- non-crystalline In-Ga oxide of metal composition In:Ga = 1:1, Ga atom (neighbours O at 1.83, 1.94, 2.04 and 2.10 Å; nearest metal Ga at 2.71 Å; 1.73 Å from the defect) with the most spin in its sphere at an O vacancy (charge +1; the missing O was bonded to 1 In and 2 Ga; nearest metals Ga at 1.7 Å, Ga at 1.7 Å, In at 2.6 Å, In at 3.6 Å and In at 3.9 Å): r2SCAN (remark: not checked against measurements; a learned potential made the glass; this method's Ga and In couplings were 30 to 70% too small in two measured radicals; the isotropic part lacks core polarization; this form is never the stable one in HSE06) Ga-69 isotropic HFCC 1327 MHz, smallest-magnitude principal value of the ⁶⁹Ga hyperfine tensor 1270 MHz, ⁶⁹Ga hyperfine coupling A$_{yy}$ (intermediate-magnitude principal value) 1272 MHz, ⁶⁹Ga hyperfine coupling A$_{zz}$ (largest-magnitude principal value) 1438 MHz
- a-In–Ga–Zn–O with cation ratio In:Ga:Zn = 10:1:1, Ga atom (neighbours O at 1.81, 1.85 and 1.91 Å; nearest metal In at 3.09 Å; 2.0 Å from the defect) with the most spin in its sphere at an O vacancy (charge +1; the missing O was bonded to 2 In and 1 Ga; nearest metals Ga at 2.0 Å, In at 2.3 Å, In at 2.7 Å, Zn at 3.6 Å and Ga at 3.8 Å): LAK on r2SCAN geometries (remark: not checked against measurements; a learned potential made the glass; the isotropic part lacks core polarization; this form is never the stable one in HSE06) Ga-69 isotropic HFCC 1780 MHz, smallest-magnitude principal value of the ⁶⁹Ga hyperfine tensor 1714 MHz, ⁶⁹Ga hyperfine coupling A$_{yy}$ (intermediate-magnitude principal value) 1716 MHz, ⁶⁹Ga hyperfine coupling A$_{zz}$ (largest-magnitude principal value) 1908 MHz